First-principles data

Q: What does HSE06 give for V_O defect in amorphous Sn-Zn oxide, Sn/Zn = 1/1 (O environment 2Sn + 1Zn, 12-site mean) (remark: a learned potential made the glass; not checked against measurements)?
A: The lowest single-hop barrier (charge +2, the vacancy moves) is 0.50 eV.

Q: What does r²SCAN give for a B atom occupying a Si lattice site adjacent to a Mg atom occupying a Si lattice site in 4H-SiC (4H polytype, charge -2, C1 symmetry, local vibrational mode: the 2nd highest of 3, in a phonon gap)?
A: The share of the mode's kinetic energy (on a C 1.77 Å from the defect's B) is 0.31, the share of the mode's kinetic energy (on a C 1.76 Å from the defect's B) is 0.31 and the share of the mode's kinetic energy (on the defect's B) is 0.10.